With r2SCAN meta-GGA, we obtain for Au3 Ba2 Si1 in No. 25 an average Bader charge of Ba of 1.35 e, an average Bader charge of Au of -0.89 e and an average Bader charge of Si of -0.03 e.